Calculated properties

Formula	Symmetry	System	Theory	Remark	Specific surface energy [J m-2]
(NO)(B₂F₇)	P1, No. 1	(11̄0) surface plane	r2SCAN+rVV10	-	0.2
lead thorium telluride PbThTe₃	Fddd, No. 70	(101) surface plane	r²SCAN	-	0.3
Os7Ga12Al12	Pm-3	(100) surface	r²SCAN	may be polar	1.5
HfTaCN	P3̄m1, No. 164	(011̄2) surface plane	r²SCAN	-	2.4